Crystal & Symmetry & Method & Remark & Result \\
\hline
TmAgGe2S4 & Cm, No. 8 & DFT-HSE06 & 4f levels left out & calculated smallest valence-to-conduction band separation at the same k-point 0.99 eV \\
CuMo3S4 & P-1 & r2SCAN+rVV10 & - & maximum plasma frequency over all directions 1.97 eV; plasma frequency spread Δωp (max − min) 0.40 eV \\